Computed values

palladium silicide (P31m)
functional: DFT (r2SCAN)
unit-cell parameter a: 6.475 Å
cell parameter along the c axis: 3.508 Å

W2MoN3 (P-6m2), neutral B interstitial, under +2% of biaxial strain in the (0001) plane, 24-atom cell, from the pure elements
functional: DFT (LDA)
remark: doubtful: it includes the strain energy of another functional's geometry
energy of formation: 1.2 eV